Relaxed structures from a DFT study of these cases:
- an As dangling bond (backed by two Ga and one In) with added OH near the interface of Al2O3 on In0.5Ga0.5As(110)
- an As dangling bond (backed by two Ga and one In) near the interface of Al2O3 on In0.5Ga0.5As(110)

They can include metastable forms and reference structures, such as a clean host or a free molecule. Learned potentials proposed many of the starting structures, and made any amorphous part.

A periodic cell (Al60As54Ga30H4In24O91, charge +2), relaxed in r2SCAN:
263
Lattice="11.849 0 0 0 12.4576 0 0.4713 -0.3127 30.4117" pbc="T T T"
As 1.616 4.122 0.161
As 1.613 8.221 0.209
As 7.339 8.286 0.172
As 1.6 12.416 0.329
As 7.804 4.173 0.435
Ga 3.071 6.162 0.499
Ga 9.065 1.93 0.627
Ga 8.884 6.484 0.651
Ga 8.915 10.063 0.709
Ga 2.706 10.288 0.842
As 7.714 12.309 0.801
Ga 2.717 2.078 0.867
H 8.518 12.326 2.085
In 0.188 4.125 2.365
In 0.249 8.216 2.442
In 6.1 4.155 2.486
In 6.042 8.201 2.454
In 0.14 12.347 2.508
As 10.455 2.027 2.646
As 4.427 2.112 2.625
As 4.408 6.159 2.597
As 10.406 6.205 2.571
As 4.383 10.248 2.637
As 10.41 10.239 2.651
In 5.822 12.391 2.681
As 1.66 4.094 4.587
As 7.625 4.078 4.636
Ga 9.004 6.152 4.638
As 1.711 8.197 4.633
As 7.597 8.214 4.595
As 1.698 12.375 4.644
Ga 3.038 2.025 4.693
Ga 8.972 1.984 4.66
Ga 3.098 6.121 4.669
Ga 3.044 10.277 4.715
Ga 8.964 10.279 4.663
As 7.569 12.372 4.674
As 10.326 1.974 6.749
In 6.036 4.047 6.734
In 11.928 4.049 6.677
As 10.326 6.131 6.735
In 6.024 8.187 6.695
In 11.933 8.197 6.677
As 10.331 10.289 6.723
In 11.943 12.358 6.71
As 4.405 1.992 6.767
As 4.422 6.118 6.75
As 4.426 10.278 6.764
In 6.006 12.367 6.775
Ga 8.977 1.947 8.842
Ga 3.023 1.961 8.829
As 1.645 4.029 8.793
Ga 3.035 6.087 8.792
Ga 8.976 6.092 8.818
As 1.665 8.176 8.772
As 7.613 8.179 8.789
Ga 3.038 10.243 8.812
Ga 8.972 10.256 8.785
As 1.672 12.334 8.807
As 7.607 12.34 8.844
As 7.601 4.024 8.854
As 4.418 6.074 10.841
As 4.382 1.946 10.913
As 10.316 1.928 10.944
In 11.926 3.996 10.905
As 10.318 6.076 10.908
In 6.016 8.142 10.866
In 11.923 8.158 10.853
As 4.431 10.231 10.857
As 10.314 10.245 10.85
In 5.982 12.336 10.908
In 11.935 12.309 10.896
In 6.016 3.985 10.958
Ga 3.073 6.047 12.89
As 1.708 8.137 12.895
Ga 3.123 10.186 12.944
Ga 8.865 10.232 12.855
As 1.751 12.26 12.935
Ga 3.069 1.909 13.022
Ga 8.93 1.889 13.033
As 1.704 3.983 12.97
Ga 8.916 6.027 12.963
As 7.565 8.115 12.973
As 7.517 12.312 13.023
As 7.538 3.971 13.128
In 11.809 8.113 14.841
As 10.255 10.196 14.827
In 11.925 12.18 14.926
As 10.492 1.869 14.997
As 10.312 5.99 14.987
As 4.315 6.086 15.009
As 4.448 10.19 15.044
In 12.006 3.993 15.088
In 6.005 8.089 15.093
As 4.39 1.908 15.169
In 6.069 -0.153 15.28
In 5.906 4.004 15.266
Ga 2.536 6.327 16.714
Ga 2.734 9.936 16.804
Ga 8.965 10.104 16.919
As 7.966 3.696 17.044
As 1.671 12.22 16.994
Ga 2.804 1.965 17.075
Ga 9.005 5.951 17.09
As 1.05 8.192 17.115
As 7.892 -0.145 17.193
As 7.577 7.989 17.214
As 1.462 4.151 17.349
Ga 9.738 1.666 17.36
H 3.509 9.524 18.193
O 3.57 6.68 18.262
O 10.388 10.035 18.264
O 10.718 2.906 18.521
O 10.512 0.55 18.936
O 3.412 1.517 18.921
O 9.949 5.578 18.889
O 7.738 3.468 18.993
O 5.053 4.135 19.048
H 8.678 3.502 19.238
Al 11.362 4.525 19.174
Al 11.046 11.399 19.172
Al 2.144 0.189 19.345
Al 3.929 5.401 19.407
Al 3.892 8.027 19.392
O 5.281 9.158 19.556
O 8.101 9.98 19.645
Al 7.084 8.541 19.651
Al 9.796 9.195 19.736
O 0.825 11.249 19.785
O 8.821 7.77 19.863
Al 11.166 1.885 19.992
Al 4.069 2.791 20.008
O 6.311 11.686 20.007
Al 6.412 4.051 20.226
O 2.855 4.212 20.203
O 3.259 11.313 20.198
O 1.101 1.432 20.26
Al 9.007 6.149 20.298
O 2.307 8.412 20.293
O 0.686 5.731 20.38
O 4.611 6.7 20.407
Al 4.933 10.698 20.368
O 5.843 2.37 20.512
Al 1.938 10.145 20.542
O 7.362 5.558 20.559
O 11.332 8.623 20.653
O 10.121 10.836 20.737
Al 6.311 0.761 20.784
O 10.919 3.659 20.772
Al 8.13 11.286 20.761
Al 0.816 7.446 20.868
O 8.059 0.624 21.081
O 6.766 8.046 21.399
Al 1.714 4.688 21.471
Al 5.97 6.404 21.54
O 10.661 1.222 21.662
O 3.523 2.202 21.665
Al 1.845 1.859 21.8
O 5.451 4.597 21.785
O 9.857 6.017 21.888
Al 11.229 10.027 21.968
O 5.218 0.424 22.065
O 5.016 10.241 22.114
Al 9.011 1.484 22.239
O 1.236 10.024 22.157
Al 10.21 4.284 22.273
O 7.786 10.577 22.384
O 1.14 3.292 22.498
O 8.75 3.217 22.612
Al 6.5 9.32 22.563
O 2.67 5.518 22.682
O 0.606 7.128 22.685
O 1.414 0.567 22.954
Al 4.83 2.023 22.95
Al 10.673 7.224 23.015
Al 11.468 0.484 23.059
O 5.226 6.668 23.121
O 10.452 8.95 23.16
Al 4.39 5.083 23.256
O 11.059 11.302 23.297
Al 4.764 11.648 23.259
O 8.957 0.501 23.708
O 11.143 4.464 23.737
Al 1.987 9.712 23.725
O 2.922 8.239 23.823
O 6.465 2.01 23.856
Al 2.01 6.671 23.906
O 4.305 3.479 23.995
Al 7.971 11.454 23.962
Al 7.585 3.364 24.11
O 3.221 10.952 24.137
O 4.105 0.801 24.154
O 6.174 8.794 24.186
O 6.268 11.74 24.196
O 11.182 1.643 24.348
Al 0.477 3.074 24.297
Al 4.564 7.698 24.38
Al 2.361 0.638 24.474
O 10.161 6.799 24.639
Al 10.731 10.093 24.595
O 6.896 4.808 24.659
O 2.076 2.316 24.933
O 3.639 6.084 24.889
O 0.709 9.731 24.912
O 8.879 10.328 24.954
Al 9.514 1.351 25.228
Al 6.008 0.733 25.263
O 8.817 2.986 25.348
Al 11.258 5.411 25.276
O 0.941 6.457 25.385
Al 3.719 2.871 25.54
O 12.101 3.904 25.865
Al 6.573 8.57 25.904
O 2.067 -0.126 26.029
O 7.731 0.527 25.951
Al 3.333 11.092 25.972
O 7.543 7.071 26.073
O 4.838 8.236 26.11
Al 9.292 7.099 26.167
O 5.022 1.873 26.33
Al 6.855 5.378 26.291
O 4.936 11.538 26.315
O 10.786 10.374 26.374
Al 3.806 5.68 26.624
O 3.013 4.055 26.717
O 10.22 5.716 26.772
O 2.532 9.776 26.824
Al 0.666 10.001 26.768
Al 8.995 10.161 26.787
O 10.106 1.489 26.874
O 7.149 9.886 26.927
O 5.388 5.513 27.103
Al 1.206 6.878 27.137
Al 8.994 3.119 27.153
Al 1.347 3.733 27.243
O 9.461 8.434 27.302
O 2.921 7.027 27.43
O 7.743 4.377 27.485
Al 3.759 8.626 27.496
O 12.167 8.332 27.593
Al 7.922 0.401 27.72
Al 5.764 10.796 27.695
Al 1.766 0.392 27.788
O 0.956 2.041 27.814
O 0.768 5.331 27.955
O 0.509 11.529 27.957
O 9.088 11.534 27.979
Al 4.956 1.275 28.079
Al 11.097 1.924 28.245
O 6.287 -0.057 28.3
O 3.387 0.616 28.275
O 8.046 2.052 28.264
O 10.408 3.57 28.33
Al 10.88 5.267 28.357
O 4.748 9.636 28.482
Al 10.681 8.307 28.628
Al 6.946 3.38 28.836
Al 10.735 11.54 28.784
O 5.425 2.636 29.023
O 10.519 6.656 29.371
O 10.699 0.774 29.511
O 10.587 9.868 29.502
H 4.618 5.875 29.773

A periodic cell (Al60As54Ga30H4In24O91), relaxed in r2SCAN:
263
Lattice="11.849 0 0 0 12.4576 0 0.4713 -0.3127 30.4117" pbc="T T T"
As 1.666 4.132 0.132
As 1.633 8.235 0.175
As 7.364 8.263 0.176
As 1.647 12.445 0.296
As 7.814 4.142 0.426
Ga 3.105 6.198 0.479
Ga 9.073 1.902 0.64
Ga 8.899 6.453 0.657
Ga 8.942 10.029 0.724
Ga 2.739 10.302 0.802
As 7.732 12.28 0.794
Ga 2.781 2.105 0.85
H 8.54 12.295 2.075
In 0.237 4.131 2.344
In 0.285 8.22 2.43
In 6.128 4.17 2.503
In 6.067 8.215 2.464
In 0.183 12.363 2.484
As 10.495 2.034 2.621
As 4.468 2.121 2.62
As 4.443 6.168 2.578
As 10.446 6.199 2.552
As 10.46 10.245 2.634
As 4.412 10.261 2.597
In 5.853 12.4 2.693
Ga 9.016 2.021 4.646
As 1.705 4.12 4.57
As 7.676 4.107 4.628
Ga 9.051 6.186 4.634
As 1.751 8.219 4.616
As 7.649 8.242 4.58
As 1.742 12.401 4.617
Ga 3.077 2.058 4.691
Ga 3.138 6.156 4.657
Ga 3.081 10.308 4.684
Ga 9.011 10.315 4.652
As 7.618 12.401 4.664
In 0.139 -0.047 6.691
As 10.378 2.017 6.721
In 0.129 4.096 6.667
In 6.082 4.096 6.733
As 4.473 6.16 6.729
As 10.381 6.169 6.723
In 0.128 8.244 6.675
In 6.073 8.236 6.685
As 4.477 10.319 6.715
As 10.386 10.332 6.704
In 6.058 -0.045 6.772
As 4.458 2.033 6.754
As 1.729 -0.051 8.778
As 7.663 -0.049 8.836
Ga 3.083 2.037 8.824
Ga 9.03 2.024 8.813
As 1.706 4.1 8.775
As 7.66 4.092 8.841
Ga 3.085 6.169 8.773
Ga 9.029 6.168 8.811
As 1.717 8.248 8.764
As 7.675 8.245 8.767
Ga 3.09 10.321 8.76
Ga 9.027 10.333 8.772
As 4.472 6.159 10.817
In 6.07 8.227 10.839
As 4.495 10.314 10.782
As 10.373 10.331 10.838
In 6.045 -0.035 10.908
In 11.985 -0.048 10.863
As 4.447 2.028 10.91
As 10.374 2.027 10.901
In 6.071 4.087 10.947
In 11.989 4.088 10.887
As 10.385 6.164 10.901
In 11.982 8.254 10.862
Ga 3.181 10.31 12.85
Ga 8.922 10.35 12.842
As 1.794 -0.095 12.905
As 1.775 4.096 12.947
Ga 3.12 6.174 12.867
As 7.623 8.227 12.948
As 1.759 8.255 12.916
As 7.597 -0.015 13.012
Ga 3.126 2.012 13.02
Ga 8.994 2.022 12.981
Ga 9.002 6.168 12.974
As 7.616 4.103 13.101
In 11.902 12.303 14.84
As 10.526 2.019 14.939
As 10.261 10.29 14.857
As 4.584 10.396 14.871
In 12.066 4.105 15.043
As 4.377 6.181 14.984
As 10.422 6.152 15.02
In 6.013 8.22 15.035
In 11.94 8.318 14.956
As 4.443 2 15.176
In 5.971 4.097 15.233
In 6.233 0.009 15.298
Ga 2.615 6.471 16.692
Ga 3.031 10.335 16.738
As 1.607 -0.079 16.928
Ga 8.919 10.283 16.928
Ga 2.795 2.047 17.048
As 8.03 3.802 16.995
Ga 9.042 6.056 17.073
As 7.573 8.081 17.169
As 1.391 8.508 17.152
Ga 9.749 1.711 17.272
As 1.506 4.281 17.316
As 7.832 0.035 17.422
H 4.009 10.463 17.972
O 3.59 6.632 18.32
O 10.332 10.008 18.27
O 10.87 2.834 18.438
H 7.484 2.398 18.786
O 3.381 1.459 18.908
O 7.62 3.356 18.898
O 9.987 5.566 18.859
O 10.479 0.508 18.987
O 4.971 4.04 19.063
Al 11.36 4.459 19.102
Al 10.981 11.359 19.195
Al 2.102 0.142 19.295
Al 3.819 5.27 19.394
Al 3.857 7.834 19.576
Al 7.04 8.439 19.615
O 5.153 9.017 19.559
Al 9.743 9.118 19.71
O 8.045 9.88 19.658
O 0.781 11.187 19.735
O 8.778 7.677 19.865
Al 11.166 1.839 19.959
Al 4.033 2.689 20.012
O 6.248 11.546 20.059
Al 6.372 3.953 20.184
O 2.782 4.084 20.226
O 3.187 11.266 20.24
O 1.089 1.358 20.272
Al 8.989 6.042 20.254
O 2.287 8.354 20.34
Al 4.838 10.59 20.329
O 5.831 2.254 20.444
O 0.69 5.685 20.394
O 7.325 5.459 20.496
O 4.51 6.493 20.518
Al 1.87 10.096 20.528
O 11.292 8.551 20.644
O 10.924 3.602 20.732
O 10.065 10.756 20.747
Al 6.26 0.645 20.776
Al 8.069 11.194 20.751
Al 0.779 7.384 20.884
O 8.006 0.526 21.093
O 6.689 7.939 21.368
Al 1.657 4.603 21.481
Al 5.96 6.267 21.554
O 10.644 1.173 21.666
O 3.514 2.13 21.688
Al 1.834 1.776 21.802
O 5.478 4.453 21.821
O 9.818 5.928 21.869
Al 11.173 9.949 21.96
O 5.191 0.361 22.084
O 1.18 9.957 22.148
O 4.958 10.151 22.099
Al 8.985 1.398 22.216
Al 10.192 4.192 22.239
O 7.743 10.471 22.378
O 1.112 3.198 22.515
Al 6.445 9.228 22.531
O 8.73 3.131 22.598
O 2.63 5.422 22.694
O 0.567 7.059 22.695
Al 11.444 0.411 23.048
O 1.393 0.487 22.961
Al 4.81 1.949 22.974
Al 10.627 7.14 23
O 5.216 6.552 23.138
O 10.413 8.869 23.157
Al 4.735 11.563 23.247
Al 4.354 4.984 23.251
O 11.022 11.229 23.29
O 8.923 0.418 23.695
O 11.11 4.381 23.722
Al 1.958 9.637 23.706
O 2.895 8.16 23.8
O 6.442 1.934 23.867
Al 1.977 6.593 23.905
Al 7.942 11.364 23.938
O 4.279 3.401 24.02
Al 7.572 3.284 24.092
O 3.194 10.872 24.133
O 4.08 0.723 24.176
O 6.136 8.706 24.163
O 6.242 11.656 24.187
Al 0.448 2.987 24.296
O 11.158 1.553 24.355
Al 4.534 7.609 24.372
Al 2.331 0.56 24.483
O 6.91 4.737 24.648
O 10.123 6.715 24.625
Al 10.706 10.018 24.585
O 2.05 2.236 24.948
O 3.595 6.014 24.889
O 0.685 9.653 24.9
O 8.852 10.25 24.943
Al 9.483 1.262 25.218
Al 5.983 0.646 25.262
O 8.798 2.902 25.338
Al 11.225 5.33 25.261
O 0.905 6.382 25.378
Al 3.694 2.783 25.557
O 7.709 0.448 25.949
O 12.074 3.829 25.857
Al 6.543 8.498 25.884
O 2.036 -0.211 26.033
Al 3.312 11.019 25.968
O 7.516 7.002 26.065
O 4.811 8.161 26.101
Al 9.265 7.026 26.156
O 5.021 1.807 26.333
Al 6.84 5.301 26.277
O 4.919 11.464 26.302
O 10.764 10.31 26.358
Al 3.776 5.603 26.618
O 2.987 3.979 26.721
O 10.189 5.64 26.759
O 2.511 9.699 26.815
Al 0.645 9.934 26.757
Al 8.973 10.09 26.774
O 10.076 1.404 26.867
O 7.125 9.811 26.909
Al 8.972 3.042 27.14
O 5.364 5.429 27.073
Al 1.177 6.807 27.128
Al 1.319 3.659 27.244
O 9.442 8.365 27.285
O 2.894 6.951 27.421
O 7.724 4.303 27.476
Al 3.734 8.551 27.495
O 12.141 8.264 27.573
Al 7.912 0.33 27.716
Al 5.748 10.726 27.682
Al 1.75 0.311 27.813
O 0.937 1.966 27.81
O 0.737 5.262 27.941
O 0.491 11.446 27.953
O 9.069 11.456 27.971
Al 4.957 1.21 28.077
O 3.388 0.55 28.228
Al 11.077 1.845 28.229
O 6.275 -0.131 28.292
O 8.028 1.982 28.26
O 10.392 3.494 28.305
Al 10.851 5.196 28.345
O 4.731 9.568 28.467
Al 10.661 8.243 28.617
Al 6.943 3.315 28.848
Al 10.717 11.471 28.779
O 5.421 2.565 29.033
O 10.51 6.594 29.349
O 10.694 0.7 29.494
O 10.583 9.803 29.486
H 4.657 5.895 29.754

A periodic cell (Al60As54Ga30H4In24O91), relaxed in r2SCAN:
263
Lattice="11.849 0 0 0 12.4576 0 0.4713 -0.3127 30.4117" pbc="T T T"
As 1.66 4.147 0.136
As 1.626 8.253 0.18
As 7.358 8.269 0.179
As 1.641 0.006 0.303
As 7.809 4.146 0.43
Ga 3.097 6.216 0.481
Ga 9.066 1.904 0.651
Ga 8.891 6.456 0.66
Ga 8.938 10.03 0.73
Ga 2.731 10.319 0.809
As 7.725 12.285 0.801
Ga 2.778 2.122 0.854
H 8.534 12.297 2.082
In 0.229 4.151 2.348
In 0.277 8.24 2.433
In 6.12 4.192 2.504
In 6.059 8.236 2.466
In 0.176 12.384 2.49
As 4.46 2.145 2.627
As 10.489 2.054 2.629
As 4.435 6.191 2.58
As 10.439 6.219 2.557
As 4.405 10.284 2.601
As 10.453 10.266 2.64
In 5.846 12.424 2.698
As 1.734 -0.024 4.624
As 7.669 4.141 4.627
As 1.695 4.153 4.575
Ga 9.044 6.22 4.637
As 1.743 8.252 4.618
As 7.641 8.275 4.582
As 7.61 -0.022 4.67
Ga 3.067 2.091 4.697
Ga 9.009 2.054 4.654
Ga 3.129 6.188 4.659
Ga 3.073 10.341 4.687
Ga 9.003 10.348 4.656
In 0.129 -0.003 6.697
As 10.368 2.062 6.731
In 0.119 4.14 6.673
In 6.074 4.14 6.726
As 4.464 6.203 6.729
As 10.373 6.215 6.727
In 0.119 8.289 6.675
In 6.064 8.277 6.685
As 4.47 10.363 6.718
As 10.377 10.376 6.708
In 6.048 0 6.776
As 4.449 2.077 6.76
As 1.722 0.003 8.783
As 7.652 0.008 8.842
Ga 3.074 2.091 8.831
Ga 9.017 2.082 8.825
As 1.697 4.153 8.782
As 7.652 4.152 8.83
Ga 3.075 6.224 8.772
Ga 9.021 6.227 8.816
As 1.709 8.303 8.764
As 7.662 8.302 8.77
Ga 3.082 10.376 8.761
Ga 9.014 10.39 8.773
As 4.454 6.227 10.819
In 6.055 8.294 10.842
As 4.475 10.384 10.791
As 10.364 10.402 10.834
In 6.035 0.027 10.912
In 11.977 0.023 10.867
As 4.444 2.095 10.916
As 10.363 2.091 10.919
In 11.982 4.15 10.896
In 6.063 4.158 10.93
As 10.381 6.229 10.905
In 11.966 8.325 10.854
Ga 8.927 10.405 12.846
As 1.766 0.017 12.926
Ga 3.087 6.274 12.861
As 7.618 8.291 12.945
As 1.735 8.355 12.908
Ga 3.146 10.41 12.853
As 7.595 0.037 13.015
Ga 3.14 2.099 13.036
Ga 8.973 2.08 12.998
As 1.767 4.168 12.958
Ga 9.003 6.236 12.985
As 7.618 4.168 13.063
In 11.865 -0.013 14.858
As 10.278 10.39 14.859
As 4.573 10.495 14.851
As 10.476 6.235 15.01
As 4.351 6.267 14.95
In 5.983 8.319 15.014
In 11.966 8.42 14.982
As 10.416 2.138 15.052
In 12.064 4.145 15.058
As 4.474 2.097 15.2
In 6 4.211 15.166
In 6.24 0.088 15.298
Ga 2.618 6.49 16.703
Ga 3.065 10.397 16.743
As 1.61 -0.038 16.925
Ga 8.912 10.361 16.904
Ga 9.107 6.149 17.033
Ga 2.814 2.071 17.074
As 7.585 8.236 17.103
As 1.437 8.561 17.171
As 1.502 4.289 17.328
Ga 9.859 1.537 17.411
As 7.805 0.104 17.471
As 7.03 5.041 17.482
H 4.061 10.579 17.96
H 7.326 2.667 18.316
O 10.31 9.994 18.267
O 3.545 6.588 18.358
O 10.84 2.808 18.487
O 7.518 3.525 18.732
O 10.013 5.544 18.848
O 3.385 1.432 18.929
O 10.55 0.473 18.982
O 4.912 3.972 19.12
Al 11.373 4.445 19.116
Al 10.994 11.302 19.214
Al 2.109 0.119 19.302
Al 3.782 5.224 19.431
O 5.133 8.985 19.549
Al 3.85 7.788 19.604
Al 7.022 8.411 19.576
Al 9.725 9.066 19.691
O 8.049 9.835 19.691
O 0.797 11.153 19.727
O 8.747 7.616 19.794
Al 11.191 1.825 20.009
Al 4.024 2.647 20.054
O 6.26 11.508 20.064
Al 6.364 3.907 20.199
Al 8.989 5.995 20.241
O 1.099 1.325 20.3
O 2.74 4.034 20.262
Al 4.843 10.561 20.324
O 3.192 11.239 20.253
O 0.685 5.666 20.406
O 2.283 8.322 20.363
O 5.856 2.217 20.451
O 4.514 6.447 20.535
Al 1.879 10.068 20.537
O 7.366 5.36 20.619
O 11.268 8.515 20.643
O 10.072 10.735 20.749
Al 6.284 0.612 20.77
O 10.954 3.585 20.763
Al 8.079 11.154 20.773
Al 0.769 7.36 20.898
O 8.027 0.482 21.105
O 6.684 7.896 21.347
Al 1.624 4.572 21.508
Al 5.968 6.215 21.574
O 10.647 1.138 21.677
O 3.523 2.084 21.718
Al 1.843 1.744 21.831
O 5.437 4.402 21.835
O 9.83 5.912 21.864
Al 11.163 9.919 21.966
O 5.222 0.335 22.093
O 4.967 10.121 22.096
Al 8.988 1.364 22.236
O 1.171 9.929 22.151
Al 10.188 4.177 22.255
O 7.749 10.427 22.392
O 1.111 3.157 22.547
Al 6.448 9.182 22.521
O 8.741 3.097 22.612
O 2.61 5.391 22.713
O 0.562 7.041 22.707
O 1.397 0.452 22.982
Al 4.83 1.923 22.991
Al 10.622 7.114 23.009
Al 11.448 0.38 23.068
O 5.215 6.512 23.151
O 10.407 8.842 23.165
Al 4.749 11.534 23.247
Al 4.334 4.949 23.256
O 11.017 11.199 23.297
O 8.925 0.383 23.711
O 11.11 4.36 23.736
Al 1.958 9.613 23.71
O 2.896 8.136 23.801
O 6.453 1.908 23.889
Al 1.972 6.573 23.918
Al 7.944 11.325 23.947
O 4.283 3.373 24.042
Al 7.583 3.258 24.106
O 3.201 10.843 24.137
O 4.093 0.69 24.183
O 6.139 8.671 24.159
O 6.248 11.624 24.201
Al 0.447 2.957 24.317
O 11.157 1.523 24.371
Al 4.533 7.579 24.376
Al 2.344 0.533 24.498
O 10.121 6.692 24.636
Al 10.707 9.99 24.594
O 6.936 4.72 24.652
O 3.586 5.993 24.899
O 0.686 9.629 24.906
O 2.055 2.205 24.968
O 8.854 10.216 24.955
Al 9.478 1.229 25.237
Al 5.982 0.612 25.278
Al 11.225 5.308 25.275
O 8.805 2.873 25.352
O 0.901 6.364 25.392
Al 3.696 2.76 25.578
O 12.076 3.807 25.873
Al 6.545 8.478 25.883
O 2.044 -0.241 26.045
O 7.713 0.422 25.966
Al 3.319 10.99 25.973
O 7.517 6.984 26.076
O 4.812 8.142 26.104
Al 9.265 7.007 26.167
O 5.023 1.78 26.347
Al 6.846 5.28 26.28
O 4.924 11.444 26.312
O 10.767 10.293 26.366
Al 3.775 5.58 26.626
O 2.987 3.958 26.738
O 10.187 5.62 26.772
O 2.514 9.673 26.82
Al 0.648 9.916 26.764
Al 8.976 10.068 26.785
O 10.078 1.378 26.885
O 7.127 9.789 26.914
O 5.366 5.403 27.07
Al 1.178 6.79 27.139
Al 8.975 3.019 27.153
Al 1.32 3.641 27.263
O 9.446 8.345 27.296
O 2.896 6.929 27.432
O 7.726 4.282 27.483
Al 3.738 8.528 27.502
O 12.144 8.248 27.583
Al 7.916 0.309 27.733
Al 5.753 10.703 27.692
Al 1.755 0.289 27.825
O 0.94 1.945 27.823
O 0.735 5.247 27.952
O 0.495 11.425 27.964
O 9.071 11.433 27.984
Al 4.961 1.187 28.091
O 3.392 0.527 28.24
Al 11.081 1.825 28.243
O 6.278 -0.154 28.305
O 8.028 1.963 28.275
O 10.396 3.474 28.317
Al 10.85 5.178 28.358
O 4.734 9.546 28.473
Al 10.664 8.228 28.628
Al 10.721 11.454 28.789
Al 6.942 3.299 28.855
O 5.422 2.545 29.046
O 10.509 6.579 29.36
O 10.695 0.681 29.508
O 10.586 9.788 29.498
H 4.647 5.912 29.754
